Calculated properties

1. KSnTe2 [I4/mcm]: DFT (PBEsol) enthalpy of formation -0.54 eV/atom
2. AgCu4In3 [P3m1]: PET-OMat-S (machine-learned potential) enthalpy of formation 0.20 eV/atom
3. MnGa2Al6 [P-62m], P-62m order with 67% unlike pairs: DFT-LDA (remark: not the ground state; doubtful: it includes the strain energy of another functional's geometry) enthalpy of formation 0.00 eV/atom
4. Mo6CoNb2 [C2/m]: SevenNet-l3i5 (machine-learned potential) enthalpy of formation -0.03 eV/atom
5. Ni5CaSe6 [C2/m]: PET-OMat-S (machine-learned potential) enthalpy of formation -0.41 eV/atom
6. Ru7Ni3 [P-6m2]: PET-OMat-S (machine-learned potential) enthalpy of formation 0.08 eV/atom
7. Al10WNb [P312]: r2SCAN meta-GGA enthalpy of formation -0.22 eV/atom
8. GaTlF6 [R-3]: RPA@r²SCAN enthalpy of formation -2.32 eV/atom
9. Al5Sb3Te3 [Pmm2]: PET-OMat-S+D3(BJ) (machine-learned potential) enthalpy of formation -0.19 eV/atom
10. KAs4N3O6 [P6/mmm]: MACE-MPA-0 (machine-learned potential) (remark: doubtful: it includes the strain energy of another functional's geometry) enthalpy of formation -1.04 eV/atom
11. PtIrMnTi [Pmmm]: HSE06 hybrid DFT (remark: doubtful: it includes the strain energy of another functional's geometry) enthalpy of formation -0.79 eV/atom
12. MnRh2Se6 [C2/m]: r2SCAN meta-GGA (remark: doubtful: it includes the strain energy of another functional's geometry) enthalpy of formation -0.48 eV/atom
13. Cr2Br7Cl [Cm]: rVV10 enthalpy of formation -0.89 eV/atom
14. Cd3Mg2S3Se2 [R3m]: HSE06 hybrid DFT enthalpy of formation -1.04 eV/atom
15. In5As4Sb [R-3m]: r2SCAN meta-GGA enthalpy of formation -0.13 eV/atom
16. SnW2Se4Te2 [P3m1]: mBEEF (remark: doubtful: it includes the strain energy of another functional's geometry) enthalpy of formation -0.22 eV/atom
17. Bi3AsS3 [P21/m]: DFT (PBEsol) enthalpy of formation -0.25 eV/atom
18. SrO6Br2 [C2/c]: SevenNet-0 (machine-learned potential) enthalpy of formation -0.76 eV/atom
19. NiFeP [P-62m]: TPSS enthalpy of formation -0.48 eV/atom
20. AuNbS3 [P21/m]: r²SCAN+rVV10 (remark: doubtful: it includes the strain energy of another functional's geometry) enthalpy of formation -0.74 eV/atom
21. SnGeSe4 [P-42c]: r2SCAN meta-GGA enthalpy of formation -0.34 eV/atom
22. NbZr2N [Immm]: r2SCAN meta-GGA enthalpy of formation -0.90 eV/atom
23. CaK2Br4 [I4/mmm]: TPSS enthalpy of formation -1.97 eV/atom
24. BiSb5Te9 [P3m1]: PET-OMAD-S+D3(BJ) (machine-learned potential) enthalpy of formation -0.14 eV/atom